## Cu$_2$HgIn$_2$S$_5$ in #5
HSE06 results
calculated electronic band gap: 0.88 eV

## antifluorite dimagnesium carbide
DD-r²SCANH results
calculated electronic band gap: 1.71 eV